Simulation summary

H-containing amorphous SiOCN (11 at.% H, simulated as Si40O40N18C10H14), reaction Si-C + HCl → Si-Cl + H-C of one molecule with one Si-C bond, at one 1.88 Å bond picked as typical, with the attacked Si bonded to 2 O, 1 N and 1 C, and the leaving C to 4 Si at angles of 105°, 111° and 122° to the bond, at the transition state / r2SCAN+rVV10 (remark: the glass is a bond-switching model; the highest of 2 saddles; a higher saddle may lie on the way) / distance from the attacked Si to the leaving C: 2.04 Å / distance from the attacked Si to the molecule's Cl: 2.24 Å / distance from the molecule's Cl to the transferred H: 2.35 Å / distance from the leaving C to the transferred H: 1.11 Å
Si on Ga's site with added H near the interface of pseudomorphic Al0.25Ga0.75N on GaN(0001), 4.2 Å into the Al0.25Ga0.75N from interface 1, the Ga face, (0001), of GaN against Al0.25Ga0.75N / HSE06 (remark: one site in one model; shallow levels aren't counted; the passivant doesn't stay bonded at the defect; its depth differs with its charge) / stable charge with the Fermi level at the VBM of GaN: 2 e / stable charge with the Fermi level at the CBM of GaN: 0.00 e
amorphous indium-gallium oxide (2:1 In:Ga), O atom (neighbours In at 2.07 Å (which has 5 O), In at 2.07 Å (5 O), In at 2.09 Å (6 O)), quenched structure 6, no defects, broadening of 1 eV, energy axis shifted so the ZnO peak matches experiment / r2SCAN with a full core hole (remark: such values missed their lab check; a learned potential made the glass) / onset of the O K-edge absorption (where the cross-section reaches 0.25 Mb): 531.49 eV / centroid of the O K-edge absorption (over 528 to 548 eV): 538.46 eV / peak energy of the O K-edge absorption (1st of 4 peaks): 533.2 eV / peak energy of the O K-edge absorption (2nd of 4 peaks): 538.4 eV / peak energy of the O K-edge absorption (3rd of 4 peaks): 543.8 eV / peak energy of the O K-edge absorption (4th of 4 peaks): 546.8 eV
[Ti(C2O4)2(OH)(H2O)]⁻ in aqueous solution, distorted octahedral, singlet, ligand bound by 4 carboxyl O; ligand, in any protonation state: oxalate / B3LYP-D4/C-PCM with no outer waters / shortest bond length from Ti to the ligand's carboxyl O: 1.954 Å / longest bond length from Ti to the ligand's carboxyl O: 2.019 Å / bond length from Ti to hydroxide: 1.791 Å / bond length from Ti to water: 2.105 Å